Simulation summary

the gas-phase dissociative ionization e⁻ + HfMeF → HfMe⁺ + F + 2 e⁻ was studied in PBE0-D3(BJ)//ωB97X-D3(BJ) (remark: not checked against measurements; the spin-orbit correction may lower a closed shell slightly too much), where its reaction threshold energy from thermochemistry at 0 K equals 13.02 eV.